Simulation summary

Within r2SCAN+rVV10, K5CoO2S (No. 123) is found to have an average Bader volume of K of 22.4 Å3, an average Bader volume of Co of 34.7 Å3, an average Bader volume of O of 16.6 Å3 and an average Bader volume of S of 47.7 Å3.
CaCu2 (C2/m) was studied in r²SCAN, where its average Bader volume of Ca equals 14.9 Å3 and its average Bader volume of Cu equals 21.4 Å3.
ScMg2Pd5 (I4/mmm) was studied in r²SCAN, where its average Bader volume of Sc equals 10.2 Å3, its average Bader volume of Mg equals 5.4 Å3 and its average Bader volume of Pd equals 20.9 Å3.
Within r²SCAN, Zr2AlSi (No. 38) is found to have an average Bader volume of Zr of 16.5 Å3, an average Bader volume of Al of 16.5 Å3 and an average Bader volume of Si of 25.7 Å3.
Hf2NbIr (No. 123) was studied in r²SCAN, where its average Bader volume of Hf equals 14.7 Å3, its average Bader volume of Nb equals 21.1 Å3 and its average Bader volume of Ir equals 23.6 Å3.
CoMnSc2O6 (No. 14) was studied in r2SCAN+U, where its average Bader volume of Co equals 8.5 Å3, its average Bader volume of Mn equals 6.5 Å3, its average Bader volume of Sc equals 8.4 Å3 and its average Bader volume of O equals 11.4 Å3.
Mg2AgIn (No. 123) was studied in r²SCAN, where its average Bader volume of Mg equals 7.0 Å3, its average Bader volume of Ag equals 31.5 Å3 and its average Bader volume of In equals 35.4 Å3.
Within r²SCAN, Sr2ZnIn2 (No. 12) is found to have an average Bader volume of Sr of 22.4 Å3, an average Bader volume of Zn of 26.3 Å3 and an average Bader volume of In of 40.4 Å3.
Within r²SCAN, BaSi2O2N2 (No. 36) is found to have an average Bader volume of Ba of 23.1 Å3, an average Bader volume of Si of 3.0 Å3, an average Bader volume of O of 15.8 Å3 and an average Bader volume of N of 16.0 Å3.
Within r²SCAN, SrB4O7 (strontium tetraborate) (No. 31) is found to have an average Bader volume of Sr of 15.6 Å3, an average Bader volume of B of 1.2 Å3 and an average Bader volume of O of 11.5 Å3.
Within r2SCAN+rVV10, C9H18F3O3STe2 (P-1) is found to have an average Bader volume of C of 8.5 Å3, an average Bader volume of H of 6.7 Å3, an average Bader volume of O of 18.6 Å3, an average Bader volume of Te of 31.8 Å3, an average Bader volume of S of 4.9 Å3 and an average Bader volume of F of 15.1 Å3.
Within r²SCAN, MgAg5Zn6 (Immm) is found to have an average Bader volume of Mg of 6.0 Å3, an average Bader volume of Ag of 18.7 Å3 and an average Bader volume of Zn of 14.8 Å3.
Within r²SCAN, Ca2Pd4Ge3Si (P-4m2) is found to have an average Bader volume of Ca of 13.8 Å3, an average Bader volume of Pd of 21.2 Å3, an average Bader volume of Ge of 18.4 Å3 and an average Bader volume of Si of 16.5 Å3.
MgH2P2O6·4H2O (No. 2) was studied in r2SCAN+rVV10, where its average Bader volume of Mg equals 4.5 Å3, its average Bader volume of H equals 1.7 Å3, its average Bader volume of P equals 5.6 Å3 and its average Bader volume of O equals 17.5 Å3.
Within r²SCAN, Cs3Ag2LaF9 (No. 164) is found to have an average Bader volume of Cs of 34.2 Å3, an average Bader volume of Ag of 16.5 Å3, an average Bader volume of La of 18.4 Å3 and an average Bader volume of F of 15.9 Å3.
Within r2SCAN+rVV10, PbSn3Te4 (Pm-3m) is found to have an average Bader volume of Pb of 26.6 Å3, an average Bader volume of Sn of 26.3 Å3 and an average Bader volume of Te of 38.4 Å3.
Within r²SCAN, CaYAu2 (No. 38) is found to have an average Bader volume of Ca of 13.8 Å3, an average Bader volume of Y of 16.9 Å3 and an average Bader volume of Au of 33.2 Å3.
Hf3Zr3CoGa2 (No. 189) was studied in r²SCAN, where its average Bader volume of Hf equals 18.0 Å3, its average Bader volume of Zr equals 17.6 Å3, its average Bader volume of Co equals 20.6 Å3 and its average Bader volume of Ga equals 24.1 Å3.
TlCu2BrCl2 (P21/m) was studied in r2SCAN+rVV10, where its average Bader volume of Tl equals 30.3 Å3, its average Bader volume of Cu equals 12.9 Å3, its average Bader volume of Br equals 30.0 Å3 and its average Bader volume of Cl equals 26.4 Å3.
Within r²SCAN, InGa5 (No. 65) is found to have an average Bader volume of In of 21.6 Å3 and an average Bader volume of Ga of 18.9 Å3.
Within r²SCAN, La2Bi2O7 (No. 4) is found to have an average Bader volume of La of 18.8 Å3, an average Bader volume of Bi of 16.3 Å3 and an average Bader volume of O of 14.6 Å3.
CsTl2Br4 (No. 63) was studied in r2SCAN+rVV10, where its average Bader volume of Cs equals 39.2 Å3, its average Bader volume of Tl equals 28.1 Å3 and its average Bader volume of Br equals 39.5 Å3.
Within r²SCAN, Sr2Ga3Al4Sn (No. 115) is found to have an average Bader volume of Sr of 19.9 Å3, an average Bader volume of Ga of 29.9 Å3, an average Bader volume of Al of 15.5 Å3 and an average Bader volume of Sn of 33.6 Å3.
Ca3AgIn (Cmcm) was studied in r²SCAN, where its average Bader volume of Ca equals 18.9 Å3, its average Bader volume of Ag equals 43.6 Å3 and its average Bader volume of In equals 49.8 Å3.
Within r2SCAN+rVV10, BaSr2MgCl8 (No. 10) is found to have an average Bader volume of Ba of 27.6 Å3, an average Bader volume of Sr of 19.1 Å3, an average Bader volume of Mg of 5.7 Å3 and an average Bader volume of Cl of 35.0 Å3.
Within r2SCAN+rVV10, SiSe2 (Cmc21) is found to have an average Bader volume of Si of 8.6 Å3 and an average Bader volume of Se of 33.9 Å3.
KNaSnBr6 (No. 163) was studied in r2SCAN+rVV10, where its average Bader volume of K equals 22.1 Å3, its average Bader volume of Na equals 9.5 Å3, its average Bader volume of Sn equals 14.6 Å3 and its average Bader volume of Br equals 41.9 Å3.
Within r²SCAN, Ti4Ir2Zn3 (No. 12) is found to have an average Bader volume of Ti of 10.5 Å3, an average Bader volume of Ir of 25.8 Å3 and an average Bader volume of Zn of 15.3 Å3.
Within r2SCAN+rVV10, Ba4As (No. 8) is found to have an average Bader volume of Ba of 50.6 Å3 and an average Bader volume of As of 43.8 Å3.
LaZn2Al (No. 63) was studied in r²SCAN, where its average Bader volume of La equals 22.9 Å3, its average Bader volume of Zn equals 20.0 Å3 and its average Bader volume of Al equals 19.5 Å3.
Y4ZrN5 (No. 87) was studied in r²SCAN, where its average Bader volume of Y equals 12.9 Å3, its average Bader volume of Zr equals 11.9 Å3 and its average Bader volume of N equals 15.3 Å3.
LaRh2B2N (I4/mmm) was studied in r²SCAN, where its average Bader volume of La equals 18.6 Å3, its average Bader volume of Rh equals 16.4 Å3, its average Bader volume of B equals 5.6 Å3 and its average Bader volume of N equals 13.1 Å3.